Simulation summary

BiScO3 (R3c) by r2SCAN -> net magnetization 0.00 μB/atom
tetragonal In3CuBa (I4mm, tetragonal) by r2SCAN+rVV10 -> net magnetization 0.00 μB/atom
monoclinic ZrCrTe4 (P2/m, monoclinic) by rev-vdW-DF2 (remark: the magnetic order is undecided) -> net magnetization 0.42 μB/atom
monoclinic Sn2P2Se6 (P2_1/c, monoclinic) by r2SCAN+rVV10 -> net magnetization 0.00 μB/atom
trigonal Al3LuSiC4 (P3m1, trigonal) by HSE06 -> net magnetization 0.00 μB/atom
cubic Ni27YSi26 (Pm-3m, cubic) by r2SCAN -> net magnetization 0.00 μB/atom
triclinic NbGa15Se40 (P1, triclinic) by r2SCAN+rVV10 (remark: the magnetic order is undecided) -> net magnetization 0.04 μB/atom
hexagonal AlLa3CaS7 (P6_3, hexagonal) by HSE06 -> net magnetization 0.00 μB/atom
Zr2Au3Al4 (Cmce) by r2SCAN -> net magnetization 0.00 μB/atom
ScFe3Si2 (Pmmn) by r2SCAN -> net magnetization 0.87 μB/atom
monoclinic Nb2TiTe6 (C2/m, monoclinic) by vdW-DF3-opt2 -> net magnetization 0.00 μB/atom
orthorhombic AlMnTa (Imma, orthorhombic) by r2SCAN -> net magnetization 0.00 μB/atom